Computed values

compound & case & functional & remark & quadrupole coupling C_Q of ¹⁷O [MHz] \\
\hline
amorphous In-Ga-Zn oxide (In:Ga:Zn = 1:1:2) & O atom (bonded to 1 In, 1 Ga and 1 Zn; 2.65 Å from the defect) at an O vacancy (charge +2; the missing O was bonded to 2 In and 2 Zn; nearest metals Zn at 2.0 Å, In at 2.4 Å, In at 2.4 Å, Zn at 3.0 Å and Ga at 3.4 Å) & HSE06 on r2SCAN geometries & such values missed their lab check; a learned potential made the glass; includes a lasting rearrangement of the glass & 4.98 \\